DFT results

According to ωB97X-D3(BJ), gaseous AlMeI2 (name: diiodo(methyl)aluminium) has a zero-point energy of 1.030 eV and a highest harmonic frequency of 3156 cm-1.
At the optB88-vdW//r²SCAN+rVV10 level, the reaction HfCl4 → HfCl3* + Cl* at a full inhibitor layer of diethyl disulfide (bound by Et2S2 → 2 C2H5S*; 2.5 per nm²) on clean Ru(0001) (1.57 nm² cell) (remark: not checked against measurements; the inhibitors move aside, over an unknown barrier; the top may be a constrained point on the way into the layer) shows an apparent barrier (transition state vs. separated reactants) of 0.02 eV, a transition-state energy relative to the adsorbed state of 0.66 eV and a transition-state energy difference between the inhibited and uninhibited surfaces (inhibited − uninhibited, each at its best site) of 2.27 eV.
According to r2SCAN meta-GGA, a Zn atom (bonded to 4 O; to 3 O without the defect; 2.83 Å from the defect) at interstitial H (charge -1; as a hydroxyl; nearest metals Zn at 2.6 Å, Zn at 2.7 Å, Zn at 2.8 Å, In at 2.9 Å and In at 3.3 Å) in melt-quenched amorphous InGaZnO4 (quench rate 270 K/ps) (remark: such values missed their lab check; a learned potential made the glass; metals trap two of the electrons, and in HSE06 such forms are almost never as stable as charge +1; includes a lasting rearrangement of the glass) has a ⁶⁷Zn quadrupolar coupling constant C_Q of -33.3 MHz and an EFG asymmetry parameter η of 0.62.
According to rev-vdW-DF2, an adlayer of acac on Co/Si-terminated CoSi(100) (1.56 nm² cell, acac: acetylacetonate) (remark: not checked against measurements) has an adlayer formation energy per adsorbate at 0.6 nm⁻², from CH4(g), H2O(g) and H2(g) of 3.62 eV, an adlayer formation energy per adsorbate at 1.3 nm⁻², from CH4(g), H2O(g) and H2(g) of 3.57 eV, an adlayer formation energy per adsorbate at 1.9 nm⁻², from CH4(g), H2O(g) and H2(g) of 3.68 eV, an adlayer formation energy per adsorbate at 2.6 nm⁻², from CH4(g), H2O(g) and H2(g) of 3.85 eV, an adlayer formation energy per adsorbate at 3.2 nm⁻², from CH4(g), H2O(g) and H2(g) of 4.05 eV and an adlayer formation energy per adsorbate at 3.8 nm⁻², from CH4(g), H2O(g) and H2(g) of 4.52 eV.